formula; case; method; remark; principal ²⁹Si hyperfine value (smallest in size) [MHz]; principal ²⁹Si hyperfine value (middle in size) [MHz]; principal ²⁹Si hyperfine value (largest in size) [MHz]
c-silicon; As_Si-Pt_Si complex, charge -1, spin 1, about C3v symmetry, nucleus: Si with 4 Si at 2.36 to 2.37 Å, 3.8 Å from the atom with the most spin, mean of 6 alike; HSE06; "the ground state is unsure; sensitive to the k-mesh; rough, as it's sensitive to the k-mesh; the isotropic part lacks core polarization"; -17.8; -18.9; -24.0